One impact of a neutral 5 eV O atom on rearranged form of amorphous Si3N4 with F and NH (incident along the normal, aimed at a point 0.1 Å from the highest Si atom, on a line that passes 0.69 Å from F 0.6 Å above the top and 0.10 Å from Si 0.8 Å below the top, slab at 0 K) was studied in r²SCAN molecular dynamics (remark: not checked against measurements; one trajectory, not a mean; a learned potential made the glass), where its relaxed final depth of the retained O beneath the highest host atom (above = negative) equals -0.1 Å, its number of the slab's bonds left broken between the atoms that remain, after relaxing equals 1 and its number of new bonds in the slab between the atoms that remain, after relaxing equals 0.00.